DFT results

InTaF6 in R-3
functional: r2SCAN+rVV10
total magnetic moment per atom: 0.00 μB/atom

LiYMgWN4 in P21/c
functional: r²SCAN
total magnetic moment per atom: 0.00 μB/atom

LiGeBO3 in P63
functional: HSE06
mean atomic volume: 14.5 A^3/atom

Th3As4 in I-43d, cubic
functional: r2SCAN+rVV10
ΔE_f: -1.57 eV per atom

ZnGa2SiN4 in I-42m, tetragonal
functional: r²SCAN
bulk elastic modulus: 207 GPa

AlAsO4 in I41md, (100) surface
functional: r²SCAN
ionization potential: 8.14 eV

V4MoC4 in I4/m, tetragonal
functional: r²SCAN
ΔE_f: -0.52 eV per atom

HfTaGe2As2 in P4mm, tetragonal
functional: PBEsol
ΔE_f: -0.59 eV per atom